DFT results

[r2SCAN+U] orthorhombic W₃NbO₈ [Pmmm] (remark: the magnetic order is undecided): max. atomic moment = 1.25 μB, magnetisation μ0M = 0.58 T, magnitude of the spin polarization at the Fermi level = 100 %, FM stabilisation energy against the most favourable competing order = 4.9 meV per magnetic atom
[r2SCAN+U] orthorhombic TiPdO₂ [Pmma] (remark: the magnetic order is undecided): max. atomic moment = 0.39 μB, magnetisation μ0M = 0.07 T, magnitude of the spin polarization at the Fermi level = 55 %, FM stabilisation energy against the most favourable competing order = 0.0 meV per magnetic atom
[r2SCAN+rVV10] orthorhombic OsSb₂O₇ [Pnna]: max. atomic moment = 0.77 μB, magnetisation μ0M = 0.00 T, magnitude of the spin polarization at the Fermi level = 0.00 %, FM stabilisation energy against the most favourable competing order = -90 meV per magnetic atom
[r2SCAN meta-GGA] tetragonal PdMn₄ [I4/m]: max. atomic moment = 3.92 μB, magnetisation μ0M = 0.00 T, magnitude of the spin polarization at the Fermi level = 0.00 %, FM stabilisation energy against the most favourable competing order = -263 meV per magnetic atom